TiIrAl2 (I-4m2), (100) surface, 9.7 Å film / vdW-DF-cx / average DOS within approximately ±0.2 eV of the Fermi level: 0.627 states/eV per atom
In4CuAg2 (001) (C2/m, no. 12), film thickness 16.2 Å / HSE12s / average DOS within approximately ±0.2 eV of the Fermi level: 0.386 states/eV per atom
InPdPtZr (110) (F-43m, no. 216), film thickness 9.3 Å / r2SCAN+SOC / average DOS within approximately ±0.2 eV of the Fermi level: 0.600 states/eV per atom
IrRu (001) (Pmma, no. 51), film thickness 4.7 Å / r2SCAN+rVV10 (remark: doubtful) / average DOS within approximately ±0.2 eV of the Fermi level: 1.047 states/eV per atom
Sn2AlPd6 (10-10) (P-62m, no. 189), film thickness 12.1 Å / r2SCAN meta-GGA / average DOS within approximately ±0.2 eV of the Fermi level: 0.335 states/eV per atom
NiPd2Co2 (110) (I4mm, no. 107), film thickness 3.7 Å / HSEsol / average DOS within approximately ±0.2 eV of the Fermi level: 0.257 states/eV per atom / spin polarization around the Fermi energy: -20.11 % / maximum atom-resolved spin moment: 2.284 μB
AgAuSc (110) (P4/mmm, no. 123), film thickness 9.9 Å / DFT (PBEsol) / average DOS within approximately ±0.2 eV of the Fermi level: 0.587 states/eV per atom
W2V (I4/mmm, no. 139) / r2SCAN meta-GGA / average DOS within approximately ±0.2 eV of the Fermi level: 0.444 states/eV per atom / mean magnitude of the group velocity on the Fermi surface: 6.852 10⁵ m/s
WOF3 (Cmcm, no. 63), 2D form, 1L / r2SCAN+SOC / average DOS within approximately ±0.2 eV of the Fermi level: 0.619 states/eV per atom
In4PdCe (110) (Cmcm, no. 63), film thickness 4.4 Å / r2SCAN meta-GGA / average DOS within approximately ±0.2 eV of the Fermi level: 0.796 states/eV per atom / maximum atom-resolved spin moment: 1.058 μB
AgCuZn2 (R-3m) / vdW-DF-C09 / average DOS within approximately ±0.2 eV of the Fermi level: 0.264 states/eV per atom / mean magnitude of the group velocity on the Fermi surface: 11.33 10⁵ m/s
InCu3 (P63/mmc, no. 194) / MS-PBEl / average DOS within approximately ±0.2 eV of the Fermi level: 0.318 states/eV per atom
Pt3RhNb4 (P4/mmm, no. 123) / r2SCAN meta-GGA / average DOS within approximately ±0.2 eV of the Fermi level: 0.670 states/eV per atom
Ni4PdFe (100) (C2/m, no. 12), film thickness 11.3 Å / HSE06 hybrid DFT / average DOS within approximately ±0.2 eV of the Fermi level: 0.285 states/eV per atom / spin polarization around the Fermi energy: -18.93 % / maximum atom-resolved spin moment: 3.471 μB
CuHf6As2 (P-62m, no. 189) / r2SCAN+SOC / average DOS within approximately ±0.2 eV of the Fermi level: 0.645 states/eV per atom
FeY2C2 (C2/m, no. 12) / DFT (PBEsol) / average DOS within approximately ±0.2 eV of the Fermi level: 0.612 states/eV per atom / spin polarization around the Fermi energy: 10.35 % / Hill-averaged shear modulus GH: 57.55 GPa / Young's modulus (Voigt–Reuss–Hill average): 148.2 GPa / maximum atom-resolved spin moment: 0.591 μB / Poisson's ratio (Hill): 0.288
AlCuNiNb (110) (F-43m, no. 216), film thickness 6.3 Å / MGGAC / average DOS within approximately ±0.2 eV of the Fermi level: 0.578 states/eV per atom
Ru5Ti4Ge (110) (P4/mmm, no. 123), film thickness 8.6 Å / HISS (remark: doubtful) / average DOS within approximately ±0.2 eV of the Fermi level: 0.351 states/eV per atom
CrMoWC3 (11-20) (P3m1, no. 156), film thickness 4.3 Å / r2SCAN meta-GGA / average DOS within approximately ±0.2 eV of the Fermi level: 0.683 states/eV per atom
Ca4PtAu (P4/mmm) / r2SCAN+D3(BJ) / average DOS within approximately ±0.2 eV of the Fermi level: 0.423 states/eV per atom
PtAu2 (P-3m1), (11-20) surface, 4.3 Å film / r2SCAN meta-GGA / average DOS within approximately ±0.2 eV of the Fermi level: 0.769 states/eV per atom
CsCl-type RuV (110), film thickness 6.3 Å / rVV10 / average DOS within approximately ±0.2 eV of the Fermi level: 1.057 states/eV per atom
CuPd3 (0001) (P63/mmc, no. 194), film thickness 6.7 Å / PBEsol+SOC (remark: doubtful) / average DOS within approximately ±0.2 eV of the Fermi level: 1.426 states/eV per atom
Ga4Ir5Ru (110) (P4/mmm, no. 123), film thickness 8.0 Å / HSE06 hybrid DFT / average DOS within approximately ±0.2 eV of the Fermi level: 0.406 states/eV per atom